DFT results

r²SCAN+U predicts that Cr1 Cu1 O4 (space group Cmcm) has a density of 4.28 g/cm³ and an energy above competing phases of 11 meV/atom.
r2SCAN meta-GGA predicts that Cr6 Ge3 Sb2 Si1 Ti6 (space group P2$_{1}$/m) has a density of 6.23 g/cm³, an energy above competing phases of 92 meV/atom, a cohesive energy of 4.28 eV/atom and a states at Fermi level of 0.54 per eV per atom.